DFT results

When DyLuO₄ in Cm, #8 is calculated with r²SCAN, the largest spin moment on one atom is 4.850 μB. When lead telluride in P6₃/mmc, #194 (biaxial ε∥ = -2.4%, (112̄0) plane) is calculated with WC, the calculated band gap is 0.0 eV. As measured, unstrained PbTe (Fm-3m) has a band gap of 0.3 eV (298 K).